crystal, space group, system, functional, remark, lowest charge at which the defect is stable [e]
monoclinic zirconium dioxide, P21/c, Al_Zr defect, hybrid DFT (HSE06), shallow levels aren't counted, -1